Simulation summary

formula & symmetry & functional & result \\
\hline
cesium hexabromotungstate(IV) & No. 225 & r2SCAN+U+rVV10 & electric field gradient (EFG) Vzz at bromine nuclei 26.8 ×10²¹ V/m²; bromine electric field gradient (EFG) asymmetry parameter 0.26; modulus of the bromine nuclear quadrupole coupling e²Qq/h 200 MHz; highest nuclear quadrupole resonance frequency of bromine 101 MHz \\
calcium iron germanide (Ca3Fe4Ge4) & No. 217 & r2SCAN & electric field gradient (EFG) Vzz at calcium nuclei -4.89 ×10²¹ V/m²; calcium electric field gradient (EFG) asymmetry parameter 0.00; modulus of the calcium nuclear quadrupole coupling e²Qq/h 4.82 MHz; highest nuclear quadrupole resonance frequency of calcium 1.03 MHz; electric field gradient (EFG) Vzz at iron nuclei -4.78 ×10²¹ V/m²; iron electric field gradient (EFG) asymmetry parameter 0.00 \\
Rb2CeSnS4 & P2/m & r2SCAN+rVV10 & electric field gradient (EFG) Vzz at tin nuclei 1.25 ×10²¹ V/m²; tin electric field gradient (EFG) asymmetry parameter 0.68 \\
bismuth iron chromium oxide (Bi3FeCr2O12) & No. 15 & r2SCAN+U & electric field gradient (EFG) Vzz at iron nuclei -6.06 ×10²¹ V/m²; iron electric field gradient (EFG) asymmetry parameter 0.84; electric field gradient (EFG) Vzz at chromium nuclei 2.28 ×10²¹ V/m²; chromium electric field gradient (EFG) asymmetry parameter 0.57; modulus of the chromium nuclear quadrupole coupling e²Qq/h 8.26 MHz; highest nuclear quadrupole resonance frequency of chromium 4.35 MHz \\
Al(NO3)3·6H2O & No. 15 & r2SCAN+rVV10 & electric field gradient (EFG) Vzz at aluminum nuclei -0.38 ×10²¹ V/m²; aluminum electric field gradient (EFG) asymmetry parameter 0.50; modulus of the aluminum nuclear quadrupole coupling e²Qq/h 1.36 MHz; highest nuclear quadrupole resonance frequency of aluminum 0.389 MHz \\
Pb3O2I2 & No. 62 & r2SCAN+rVV10 & electric field gradient (EFG) Vzz at oxygen nuclei 2.63 ×10²¹ V/m²; oxygen electric field gradient (EFG) asymmetry parameter 0.63; modulus of the oxygen nuclear quadrupole coupling e²Qq/h 1.63 MHz; highest nuclear quadrupole resonance frequency of oxygen 0.458 MHz \\
sodium cobalt selenide (Na6CoSe4) & No. 186 & r2SCAN & electric field gradient (EFG) Vzz at cobalt nuclei -0.24 ×10²¹ V/m²; cobalt electric field gradient (EFG) asymmetry parameter 0.00; modulus of the cobalt nuclear quadrupole coupling e²Qq/h 2.41 MHz; highest nuclear quadrupole resonance frequency of cobalt 0.517 MHz \\
Na4I3Br & P2/c & r2SCAN+rVV10 & electric field gradient (EFG) Vzz at bromine nuclei -1.19 ×10²¹ V/m²; bromine electric field gradient (EFG) asymmetry parameter 0.97; modulus of the bromine nuclear quadrupole coupling e²Qq/h 8.86 MHz; highest nuclear quadrupole resonance frequency of bromine 5.08 MHz \\
Sc-Hf-Zr compound ScHf3Zr3 & No. 176 & r2SCAN & electric field gradient (EFG) Vzz at scandium nuclei 2.55 ×10²¹ V/m²; scandium electric field gradient (EFG) asymmetry parameter 0.00; modulus of the scandium nuclear quadrupole coupling e²Qq/h 13.5 MHz; highest nuclear quadrupole resonance frequency of scandium 2.90 MHz; electric field gradient (EFG) Vzz at hafnium nuclei 8.22 ×10²¹ V/m²; hafnium electric field gradient (EFG) asymmetry parameter 0.70 \\
Fr3Ag2F9 & P-3m1 & r2SCAN & electric field gradient (EFG) Vzz at silver nuclei 0.40 ×10²¹ V/m²; silver electric field gradient (EFG) asymmetry parameter 0.00 \\
La-Ru compound La2Ru & No. 62 & r2SCAN & electric field gradient (EFG) Vzz at ruthenium nuclei -18.8 ×10²¹ V/m²; ruthenium electric field gradient (EFG) asymmetry parameter 0.58; modulus of the ruthenium nuclear quadrupole coupling e²Qq/h 209 MHz; highest nuclear quadrupole resonance frequency of ruthenium 59.3 MHz \\
PbC4N6 & No. 62 & r2SCAN & electric field gradient (EFG) Vzz at lead nuclei -6.67 ×10²¹ V/m²; lead electric field gradient (EFG) asymmetry parameter 0.26 \\